## diamond cubic Si [Fd-3m], Zn on Si's site next to a vacancy of Si, net spin 1 μB at charge -1 and 2 μB at charge -2, in a metastable form at charge -2
HSE06 results
remark: it has rearranged away from the named sites; the spin is unsure
(-1/-2) defect level above the top of the valence band: 0.96 eV
(-1/-2) defect level below the bottom of the conduction band: 0.17 eV

## oxygen interstitial (O_i) in amorphous In2O3, at a site where it rests at charge 0 as a peroxide ion, with O bonded to In at 2.13 Å, and O bonded to In at 2.11 Å, In at 2.17 Å
r2SCAN results
remark: a learned potential made the glass; not checked against measurements, and a related check on crystals missed; one site in one model; includes a lasting rearrangement of the glass
(0/-2) defect level above the top of the valence band: 0.53 eV

## alpha-Si3N4 [P31c], Li on Si's site, on the 6c site with 4 N neighbours at a mean 1.74 Å
G₀W₀@r2SCAN + r2SCAN relaxation energies results
remark: a charge may not be stable; the carriers may be the host's own; the host's gap may be too narrow; not converged with the cell's size; not checked against measurements
(+3/+2) defect level above the top of the valence band: 0.34 eV

## A-type La2O3, substitutional Mn on the La site (Mn(La)), net spin 2 μB at charge +4 and 1 μB at charge +3
DD-r2SCAN results
remark: the spin is unsure; may be a broken-symmetry spin state; the host itself traps this carrier about as well
(+4/+3) defect level above the top of the valence band: 0.93 eV
(+4/+3) defect level below the bottom of the conduction band: 5.10 eV

## α-Al2O3, substitutional B on the Al site (B(Al))
DD-RSH-CAM results
remark: the carriers may be the host's own; a charge may not be stable; the host's gap may be too wide
(+4/+3) defect level above the top of the valence band: 0.88 eV
(+4/+3) defect level below the bottom of the conduction band: 9.10 eV
(+3/+1) defect level above the top of the valence band: 1.56 eV
(+3/+1) defect level below the bottom of the conduction band: 8.42 eV

## Ta3N5 [Cmcm], substitutional La on the Ta site (La(Ta)), on the 8f site with 6 N neighbours at a mean 2.09 Å
HSE06 results
remark: less sure for a partly filled d or f shell
(+4/0) defect level above the top of the valence band: 0.70 eV
(+4/0) defect level below the bottom of the conduction band: 1.57 eV
(0/-2) defect level above the top of the valence band: 1.42 eV
(0/-2) defect level below the bottom of the conduction band: 0.85 eV

## zinc-blende SiC, substitutional Se on the C site (Se(C))
HSE06 results
remark: a less sure level; may be too deep
(+2/+1) defect level above the top of the valence band: 1.91 eV
(+2/+1) defect level below the bottom of the conduction band: 0.32 eV
(+1/0) defect level above the top of the valence band: 2.19 eV
(+1/0) defect level below the bottom of the conduction band: 0.04 eV

## bromellite (BeO), substitutional Si on the O site (Si(O))
r2SCAN with HSE06 band edges results
remark: not converged with the cell's size; an unsure finite-size correction; the host's gap may be too narrow
(+6/+4) defect level above the top of the valence band: 1.92 eV
(+6/+4) defect level below the bottom of the conduction band: 7.64 eV